* Sr2BiSbO2S3 in Cm: MACE-MPA-0 (machine-learned potential) energy of formation -1.6 eV/atom
* Ga4N3As in Cm, Pb substituting for Ga (next to 3 N), 1 in 16: r2SCAN+SOC density of states within about 0.4 eV of the Fermi level 0.085 states/eV per atom